At the r²SCAN+SOC level, a Gd2ZrO5(0 0 1) slab [Cmcm] (5.4 Å film) (remark: doubtful: it includes the strain energy of another functional's geometry) shows a surface energy of 1.4 J/m². According to r²SCAN+rVV10, a Rb2NaMnO4(0 1 0) slab [P2_1/m] (14.9 Å film) has an electron affinity of 2.3 eV. According to BEEF-vdW, Nb substituting for Au (next to 10 Au and 2 Sn) in Au5Sn [R32] (1 in 20) has a density of states within about 0.4 eV of the Fermi level of 0.382 states/eV per atom. At the DFT-PBEsol level, a neutral Al vacancy (site 2 of 5) in Ni2CuAl5 [R3m] (32-atom cell) shows a density of states within about 0.4 eV of the Fermi level of 0.492 states/eV per atom. According to DFT-HSE06, a substitutional magnesium impurity at the cobalt site in orthorhombic cobalt diselenide (1 in 8) (remark: doubtful: this method may have relaxed the cell to another structure than the given one) has a substitution energy of -1.3 eV. According to DFT-r2SCAN, Cu2AgZn4 [C2/m] has a lattice constant a of 7.245 Å, a lattice constant b of 4.278 Å, a lattice constant c of 6.802 Å, a density of 8.452 g/cm³, a mean distance to the nearest neighbour of 2.481 Å and a mean distance from Cu to its 11 nearest neighbours of 2.653 Å. According to DFT-r2SCAN, neutral interstitial boron in Ti2PtSi2 [P4/mbm] (30-atom cell) has a density of states within about 0.4 eV of the Fermi level of 0.494 states/eV per atom. According to optPBE-vdW, a neutral antimony self-interstitial in Sn6Sb2TeSe3 [P-1] (36-atom cell, from the pure elements) (remark: doubtful: it includes the strain energy of another functional's geometry) has a formation energy of 1.7 eV. At the PET-OMat-S (machine-learned potential) level, a neutral tin vacancy defect in AgSn2 [I4/mmm] (27-atom cell, Ag-rich) shows a formation energy of 0.4 eV. At the optPBE-vdW level, neutral silicon on the carbon site (site 4 of 6) in Ge5Si3C6 [P1] (28-atom cell) shows a density of states within about 0.4 eV of the Fermi level of 0.104 states/eV per atom. According to DFT-HSE06, a neutral Ti-on-Mo antisite in Ti3MoSi4 [Cmc21] (32-atom cell, from the pure elements) (remark: doubtful: it includes the strain energy of another functional's geometry) has a formation energy of -1.3 eV. At the r²SCAN+SOC level, MgPb4S4Se [C2/m] shows a calculated smallest direct gap of 0.860 eV.